With LAK on r2SCAN geometries, we obtain for an O atom (bonded to 1 Ga and 2 Zn; 3.58 Å from the defect) at an O vacancy holding one H (charge -1; as H on metal; the missing O was bonded to 2 In and 1 Ga; nearest metals Ga at 1.7 Å, In at 2.6 Å, Ga at 3.2 Å, Zn at 3.3 Å and In at 3.5 Å) in a-InGaZnO4 (low density, 4.75 g/cc) (remark: such values missed their lab check; a learned potential made the glass; it may ionize in a larger cell; metals trap two of the electrons, and in HSE06 such forms are almost never as stable as charge +1) a quadrupole coupling C_Q of ¹⁷O of 3.62 MHz.